Task: estimate the rev-vdW-DF2//r2SCAN+rVV10 result for the ligand transfer O* + SO2Cl2 → O-SO2Cl* + Cl*, which hands Cl to a top Ti atom (originally bonded to 5 O) on bare r-TiO$_{2}$(110) (r = rutile) (1.15 nm² surface cell) (remark: not checked against measurements; sensitive to the slab's thickness).
Answer: E$_{ads}$ before reaction (negative = bound) -0.78 eV and ΔE$_{rxn}$ (separated reactants → product) -1.96 eV

Task: estimate the rev-vdW-DF2//r2SCAN+rVV10 result for the reaction SiMe3* → SiMe2* + Me* (further dissociation; following SiMe3(NMe2) → SiMe3* + NMe2*; the grafted Si is bonded to one Ir of the surface) on bare Ir(111) surface (1.02 nm² surface cell) (remark: not checked against measurements).
Answer: energy of the products relative to the reactants 0.03 eV and best-site reaction energy to the product, among the sites sampled -0.38 eV

Task: estimate the r2SCAN + T-matrix and Boltzmann transport result for Co on In's site in ZnInGaO4 (R3m) (ordered model, neutral, 1e20 defects/cm³) (remark: this method missed its lab check; the real, disordered material conducts heat much less well).
Answer: avg. phonon-defect scattering rate (ΔIFC only, f = 0.5 THz) 0.0048 ns⁻¹, avg. phonon-defect scattering rate (ΔIFC only, f = 1 THz) 0.076 ns⁻¹, avg. phonon-defect scattering rate (ΔIFC only, f = 1.5 THz) 0.41 ns⁻¹, avg. phonon-defect scattering rate (ΔIFC only, f = 2 THz) 1.3 ns⁻¹, avg. phonon-defect scattering rate (ΔIFC only, f = 3 THz) 27 ns⁻¹ and avg. phonon-defect scattering rate (ΔIFC only, f = 4 THz) 33 ns⁻¹

Task: estimate the r2SCAN-D4//ωB97X-D3(BJ) result for the product complex of the gas-phase reaction Al(CH3CH(CH3)O)(CH3)2 + HOSiH2OSiH2OH → Al(OSiH2OSiH2OH)(CH3)2 + CH3CH(CH3)OH (singlet; second reactant: a molecular model of a pair of neighbouring silanols; surface modeled: silica) (remark: not checked against measurements).
Answer: enthalpy relative to the separated reactants at 298 K -163.0 kJ/mol

Q: What does ωB97M-V//ωB97X-D3(BJ) give for gaseous Pd(acac) (name: (acetylacetonato)palladium) (remark: not checked against measurements; spin-contaminated)?
A: The IP_vert is 8.07 eV.

Q: What does DFT (PBEsol) give for titanium disilicide (Fddd, No. 70) (C54 crystal, b axis shortest and c longest, [010](001) shear loading, all stresses but the applied shear relaxed)?
A: The true stress in shear at 21% strain is 20.3 GPa.

Task: estimate the HSE06 hybrid DFT result for In on Zn's site next to a vacancy of Zn in wurtzite ZnO (P63mc) (charge 0, spin 1/2, about C1 symmetry, nucleus: Zn with 4 O at 1.94 to 2.00 Å, 2.0 Å from the atom with the most spin).
Answer: quadrupole coupling constant of ⁶⁷Zn 16.6 MHz, η 0.41, spin-up minus spin-down electron count in the atom's Voronoi cell 0.005 electrons, atomic s spin population ρ$_{s}$ (PAW sphere) -0.005 electrons, p-orbital spin population in the atom's PAW sphere -0.006 electrons and N$_{d}$↑ − N$_{d}$↓ in the atom's PAW sphere 0.016 electrons

Q: What does HSE06-D3//r2SCAN+rVV10 give for (benzene)(1,3-cyclohexadiene)ruthenium adsorbed on Si(100)-(2×1), with one OH and one H on each dimer, and every OH on the same side of the row (coverage 0.85 per nm², intact) (remark: not checked against measurements)?
A: The adsorption energy, defined as E(adsorbate/surface) − E(surface) − E(free adsorbate) is -0.85 eV.

Task: estimate the optB88-vdW//rev-vdW-DF2 result for the reaction cyclo[C(CCH3)CCCHCH]* → cyclo[C(CCH2)CCCHCH]* + H* on Ni/Si-terminated NiSi(111) (remark: the same calculation in rev-vdW-DF2 missed its lab check).
Answer: intrinsic activation energy of the surface step, from the adsorbed reactant 0.90 eV

Task: estimate the DD-r2SCAN result for S substituting for O in monoclinic hafnia (O site, CN = 3 (Hf), d$_{avg}$ = 2.08 Å, M = 0 μB (q = 0), 1 μB (q = -1)) (remark: such values missed their lab check).
Answer: E$_{rel}$ (q = 0, from the q = -1 geometry) 0.99 eV, mean number of phonons emitted (Huang–Rhys factor) on relaxing in charge state 0 from the charge -1 geometry 26, effective phonon energy at charge 0, 0/-1 configuration coordinate 31 meV and effective phonon energy at charge -1, 0/-1 configuration coordinate 27 meV

Task: estimate the PBE0-D3(BJ) result for the gas-phase reaction Hf(MeCp)(OiPr)3 → Hf(MeCp)(OiPr)2 + OiPr.
Answer: r(Hf-O), leaving ligand, reactant geometry 1.925 Å, summed Wiberg-Mayer bond order to the departing ligand 0.98, k$_{rel}$ (relaxed force constant) of the bond undergoing dissociation 350 N/m, Bader charge of the leaving ligand in the reactant -0.66 e and unrelaxed electronic dissociation energy 506 kJ/mol

Q: What does r2SCAN meta-GGA give for Sn at the Cu(111)/β-Si$_{3}$N$_{4}$(0001) coincidence interface (solute coverage 1 atom per 0.50 nm², 9:1 coincidence cell, 0° rotation, Si$_{3}$N$_{4}$ strained -0.3% and -0.3%) (remark: not checked against measurements; an idealized interface, with no sites tried inside the Si3N4; the conductor would break within itself first; the fracture surfaces are metastable)?
A: The surface segregation energy, substitutional solute in bulk Cu to the Cu fracture surface, negative if bound is -1.66 eV.

Q: What does HSE06 hybrid DFT give for Mn substituting for Ge in GeSi$_{3}$ (P$\bar{4}$m2, No. 115) (ordered alloy)?
A: The shortest Mn–Si separation, defect charge +1 is 2.48 Å, the Mn displacement from the ideal lattice site, charge state +1 is 0.04 Å, the shortest Mn–Si separation, defect charge 0 is 2.44 Å, the Mn displacement from the ideal lattice site, charge state 0 is 0.05 Å, the shortest Mn–Si separation, defect charge -1 is 2.43 Å and the Mn displacement from the ideal lattice site, charge state -1 is 0.03 Å.

Q: What does HISS give for Cu-on-Ga substitutional defect near the amorphous Al$_{2}$O$_{3}$/amorphous InGaZnO$_{4}$ heterointerface (at a depth of 1.9 Å in amorphous InGaZnO$_{4}$ from interface 1) (remark: one site in one model; an unsure charge correction; the same calculation in HSE06 missed its lab check)?
A: The (0/-1) charge transition level above the a-InGaZnO$_{4}$ VBM is 1.82 eV.

Task: estimate the B2GP-PLYP-D3(BJ)//ωB97X-D3(BJ) result for the gas-phase dissociative electron attachment e⁻ + PMe2Ph → PMe2 + Ph⁻ (remark: not checked against measurements).
Answer: E$_{th}$ (thermochemical, 0 K) 2.53 eV

Task: estimate the r2SCAN + a Boltzmann size-effect model result for CdAg$_{2}$Mg (Fm$\bar{3}$m, No. 225) (J ⟂ [10$\bar{1}$] within the (111) surface plane, single crystal, Fuchs-Sondheimer-type diffuse surfaces with p = 0) (remark: not checked against measurements; its bulk resistivity comes from a calculation that missed its lab check).
Answer: resistivity of a 5 nm wide square wire at 295 K 21.2 μΩ·cm, resistivity of a 10 nm wide square wire at 295 K 13.0 μΩ·cm and resistivity of a 20 nm wide square wire at 295 K 8.68 μΩ·cm